| Formula | Symmetry | Case | Method | NQCC of ¹¹⁵In [MHz] | Nuclear quadrupole coupling asymmetry η | Atomic spin population (Voronoi partitioning) [electrons] | Local s-channel spin population (PAW-sphere projection) [electrons] | p contribution to the site's PAW-sphere spin magnetisation [electrons] | d-projected spin magnetization within the atom's PAW sphere [electrons] |
|---|---|---|---|---|---|---|---|---|---|
| bixbyite In2O3 | Ia-3 | Mg on In's site next to Mo on In's site, charge +1, spin 1/2, on the In site with 6 O at a mean 2.18 Å and the In site with 6 O at a mean 2.19 Å, about C1 symmetry, nucleus: In with 6 O at 2.12 to 2.27 Å, 3.4 Å from the atom with the most spin | DFT-HSE06 | 123 | 0.73 | 0.009 | 0.007 | 0.004 | 0.001 |